Calculated properties

RbIrF6 (rubidium iridium fluoride) (R-3m, no. 166), on the lattice of KIrF6 by LAK → net magnetic moment μ 0.25 μ_B/atom
YCuAl intermetallic (C2/m, no. 12) by DFT-r2SCAN → heat of formation -0.45 eV per atom
Al2CuLiSeTe3 (P1, no. 1) by DFT-PBEsol → volume 26.3 Å^3/atom
Sn2HgZn3Te6 (tin mercury zinc telluride) (P3m1, no. 156) by DFT-r2SCAN (remark: without LO-TO splitting) → highest phonon wavenumber at q = 0 (without LO–TO splitting) 174 cm⁻¹
Ga3GeMg6Si2 (C2, no. 5), -0.8% biaxial strain in the (001) plane by DFT-HSE06 → DOS within ~0.4 eV of E_F 0.167 states/eV per atom, strain-induced change in total energy 1.114 meV/atom, average in-plane normal stress (+ tensile, − compressive) -1.179 GPa
GeScTe (P4/nmm, no. 129) by DFT-PBEsol → single-crystal elastic constant C33 113.0 GPa, single-crystal elastic constant C44 37.76 GPa, ħω_p (directional average) 5.385 eV, in-plane Drude plasma frequency 6.035 eV, Drude plasma energy ħω_p along the c axis 3.762 eV, orientation-averaged ρλ product 12.64 10⁻¹⁶ Ω m²
CdMgMoO6Sr (F-43m, no. 216) by r²SCANh → computed smallest valence-to-conduction band gap at the same k-point 1.746 eV
Cs4Rb2OTe2 (C2/m) by DFT-PBEsol (remark: doubtful) → orientationally averaged effective hole mass (harmonic average) 2.866 mₑ
RuRh2Pt intermetallic (I-4m2, no. 119) by DFT-PBEsol → elastic-constant Debye temperature T_D 475.1 K
C2GeSn3 (Cm, no. 8) by BEEF-vdW → DOS within ~0.4 eV of E_F 0.106 states/eV per atom
Al4Ga2GeLa4Sn (Imm2, no. 44) by DFT-PBEsol → DOS within ~0.4 eV of E_F 0.514 states/eV per atom, highest Γ-point phonon frequency of the simulation cell 357.6 cm⁻¹
Ca4PTe2Cl (I4/mmm) by AK13 → electron band mass 0.49 mₑ